formula & space group & system & functional & remark & result \\
\hline
hexagonal La2O3(0001), originally bare, after O-to-F substitution of 7.5 O per nm² at 2 F per replaced O & - & removal of one surface atom as LaF3(g), in-plane supercell area: 1.20 nm2 & RPBE//r2SCAN+rVV10 & not checked against measurements; a rebuilt layer, which a real surface needn't reach; an upper bound & minimum removal energy over the sites sampled, any ligands coming from the surface 5.49 eV \\
zinc monoxide (ZnO) & - & silver–indium complex (Ag_Zn–In_Zn), charge +1, spin 1/2, about C1 symmetry, nucleus: Ag with 4 O at 2.06 to 2.38 Å, part of the defect and with the most spin & HSE06 & transition-metal guests' couplings missed their lab check; the orbital term is left out, and may be large & isotropic hyperfine coupling constant of ¹⁰⁷Ag 53.9 MHz; anisotropic ¹⁰⁷Ag hyperfine constant b (A_∥ = a + 2b) 26.2 MHz \\
Zn on Si's site near the interface of amorphous SiO2 on amorphous InGaZnO4 (model 2) & - & 4-coordinated site (all O) in amorphous SiO2, 1.6 Å away from interface 2 & HISS & one site in one model; includes a wider rearrangement of the stack; involves a charge at which the stack's own anions bond to each other; not converged with the cell's size; the same calculation in HSE06 missed its lab check & thermodynamic charge-state transition energy (+2/+1) measured from the valence band top of amorphous InGaZnO4 0.91 eV; thermodynamic charge-state transition energy (+1/-2) measured from the valence band top of amorphous InGaZnO4 1.76 eV \\
amorphous 3:2:1 indium-gallium-zinc oxide & - & O atom (bonded to 2 In and 1 Ga; 2.79 Å from the defect) at interstitial H (charge -1; as H on metal; nearest metals In at 1.8 Å, In at 1.9 Å, Zn at 3.0 Å, In at 3.2 Å and Ga at 3.2 Å) & r2SCAN & not checked against measurements; a learned potential made the glass; usually not the lowest form at this charge; includes a lasting rearrangement of the glass; without the cell's charged background, about 0.2 eV higher per unit of positive charge; with the core hole its sign may differ & initial-state chemical shift of the O 1s binding energy from its mean in the defect-free film -0.01 eV; defect-induced initial-state shift in the O 1s binding energy of the same atom -0.09 eV \\
6-cation-layer free-standing (10-10) slab of hexagonal wurtzite ZnO (P63mc) & - & (2×1) slab cell, clean, 1 In-for-Zn and 1 N-for-O substitutions per 34 Å² surface unit cell, dopants in the surface cation plane & LDA on r2SCAN+rVV10 geometries & the same calculation in r2SCAN+rVV10 missed its lab check & In dopant segregation energy referenced to the mid-film position, negative for favorable segregation -0.531 eV per In \\
gallium monoarsenide (GaAs) & - & silicon–zinc complex (Si_Ga–Zn_Ga), ground-state structure at each charge state q & r2SCAN & - & P_min (q = 0), lowest principal value of the elastic dipole tensor P_ij (P > 0 for expansion) -2.1 eV; second-largest principal component of the elastic dipole tensor for charge state 0 (positive if the defect expands the lattice) -1.9 eV; largest principal value of the elastic dipole tensor in charge state 0 (positive for lattice expansion) -1.9 eV \\
α-cristobalite SiO2 (101) with silanol number α_OH = 4.9 nm⁻² (single silanols) & - & C atom (in C2H7GaN; bonded to 2 H, C and Ga) of the adsorbed product of the step O-GaEt2* + NH3 → O-GaEt(NH2)* + C2H6 (earlier: GaEt3 binds at O-H and loses Et as C2H6), surface concentration Γ = 0.61 nm⁻² & r2SCAN on r2SCAN+rVV10 geometries & the product may have lower forms & ground-state partial charge on C from Bader analysis -0.34 e; net Bader charge of the core-ionized carbon atom, core-hole charge included -1.17 e; number of electrons gained by the adsorbate on core-hole formation from Bader analysis, which overestimates the charge transfer 0.14 \\
magnesium monoxide (MgO) & - & nitrogen–titanium complex (N_O–Ti_Mg), charge +1, C4v symmetry, local vibrational mode: the only one, mainly a stretch of Ti-N & PBEsol at r2SCAN's lattice & its lab check passed, but had no case like this & harmonic frequency ω 809 1/cm \\
free-standing (211) slab of antipolar orthorhombic (Pbca) Hf0.5Zr0.5O2 with 5 cation layers & - & alternating Hf/Zr planes, 2 F substituting for each of 4 O per 90 Å² per side, indexed to a 10.0 × 5.2 × 5.1 Å cell & r2SCAN+rVV10 & not checked against measurements & average M–O_3c bond length at the lower-vacuum-level surface 2.13 angstrom; mean net Bader charge of O with 3 nearest-neighbor cations at the face with the lower E_vac -1.30 e; average M–O_4c bond length at the lower-vacuum-level surface 2.18 angstrom; mean net Bader charge of O with 4 nearest-neighbor cations at the face with the lower E_vac -1.34 e \\
gold (Au) & No. 225 & Se_Au at the (111) CTB & r2SCAN (VASP) & - & relaxation volume Ω_rel in the bulk-like region distant from the fault 4.0 Å³ \\
scandium-doped tetragonal HfO2 (space group P42/nmc) with Sc on 6.25% of its cation sites and compensating vacancies on 1.56% of its O sites & - & in-plane cell vectors of the polar phase's (001) plane scaled by 0% biaxial strain, own orientation of lowest energy, one special quasi-random Hf30Sc2O63 cell & r2SCAN+rVV10 & this method missed its lab check; the tetragonal cell is distorted, and is tetragonal only on average & relative energy with respect to the ferroelectric Pca2_1 film 56.8 meV per formula unit \\
amorphous In-Ga-Zn oxide (In:Ga:Zn = 1:1:4) & - & O atom (bonded to 1 Ga and 2 Zn; 2.54 Å from the defect) at an O vacancy with one H 3.6 Å away (charge -1; as H on metal; the missing O was bonded to 2 In and 2 Zn; the metals nearest to the vacant site are In at 1.8 Å, In at 2.1 Å, Zn at 2.3 Å, Zn at 2.4 Å and In at 3.5 Å) & HSE06 on r2SCAN geometries & such values missed their lab check; a learned potential made the glass; it may ionize in a larger cell; metals trap two of the electrons, and in HSE06 such forms are almost never as stable as charge +1 & ¹⁷O quadrupole coupling constant (C_Q) 5.07 MHz \\
reaction SiHC(CH3)(NCH3)2* → Me-amd* + SiH* on Co(0001) & - & Me-amd: N,N'-dimethylacetamidinate & optB88-vdW//rev-vdW-DF2 & the same calculation in rev-vdW-DF2 missed its lab check; the saddle has no imaginary mode on a rigid slab & reaction barrier measured from the adsorbed reactant 0.09 eV \\
Ge–Ge bond scission in Ge(GeH3)2(OH)-GeH3 (Ge cluster model) by aqueous OH⁻ in the presence of N(CH3)4⁺ & - & 3 extra explicit H2O, [preassociated etchant] = 1 M, direct route, no adduct & PBE0-D3(BJ)/SMD//B3LYP-D4 & this method missed its lab check; ωB97M-V's barriers for Ge and SiGe are far above those from measured etch rates & activation free energy at 25 °C (largest rise from the reactants or any earlier minimum) 76.3 kJ mol⁻¹; log10 of the per-bond transition state theory rate in s⁻¹ at 25 °C with 1 M preformed etchant complex -0.6 \\
monoclinic hafnium(IV) oxide & No. 14 & niobium on the hafnium site (Nb_Hf), q = 0, S = 1/2, approximately C1 symmetry & PBEsol on HSE06 geometries & - & combined contribution of all hafnium atoms to the net spin magnetisation 0.08 electrons; combined contribution of all niobium atoms to the net spin magnetisation 0.69 electrons; combined contribution of all oxygen atoms to the net spin magnetisation 0.23 electrons \\
a-Zr2Al2O7 & - & reaction Zr-O + H2 → Zr-H + H-O of one molecule with one Zr-O bond, averaged over 3 representative bonds & rev-vdW-DF2 on r2SCAN+rVV10 geometries & the same calculation in r2SCAN+rVV10 missed its lab check on reaction energies; a learned potential made the glass; the search is unsure in glasses with a metal; at some sites the attacked bond doesn't fully break & energy change on reaction, starting from the free gas and the gas-free glass (negative when favoured) 1.90 eV \\